formula, case, functional, remark, ¹⁷O quadrupole coupling constant (C_Q) [MHz]
amorphous InGaZnO4, "O atom (bonded to 2 In and 1 Ga at 1.85 to 2.19 Å) (the higher in coupling of 2 such), defect-free, quenched sample 1", r2SCAN with semicore states, such values missed their lab check; a learned potential made the glass, 5.11